DFT results

MgNi$_4$Y [F-43m, cubic], (3 1 1) face / DFT-r2SCAN / E$_{surf}$: 1.81 J/m2
AsMgPSi [Cc, monoclinic], (2 2 1) face / DFT-r2SCAN / E$_{surf}$: 0.84 J/m2
Hf2CAs [P63/mmc], (20-21) surface / DFT-PBEsol / E$_{surf}$: 1.91 J/m2
Ba$_{24}$O$_{40}$PSi$_7$ [I-4m2, tetragonal], (1 1 2) face / DFT-r2SCAN / E$_{surf}$: 0.70 J/m2
InNb$_{12}$Sn$_3$ [Pmmm, orthorhombic], (0 1 3) face / DFT-r2SCAN / E$_{surf}$: 2.09 J/m2
Au$_3$Zr$_2$ [P4/nmm, tetragonal], (0 0 1) face / DFT-PBEsol / E$_{surf}$: 1.74 J/m2
Ag$_5$CaIn [Pnma, orthorhombic], (0 1 1) face / DFT-r2SCAN / E$_{surf}$: 0.82 J/m2
IrOY$_3$ [Cmcm, orthorhombic], (1 3 0) face / r2SCAN+rVV10 / E$_{surf}$: 1.26 J/m2
Ge$_4$LaY$_2$ [Immm, orthorhombic], (1 1 4) face / DFT-r2SCAN / E$_{surf}$: 0.87 J/m2
Sc2Ni3Ir [R-3m], (10-11) surface, no spin / DFT-r2SCAN / E$_{surf}$: 2.19 J/m2
ordered CdSe$_{0.5}$S$_{0.5}$ [I-42d, tetragonal], (1 0 2) face / DFT-r2SCAN / E$_{surf}$: 0.41 J/m2
PrNiSi2 [Cmcm], (131) surface, no spin / DFT-PBEsol / E$_{surf}$: 1.48 J/m2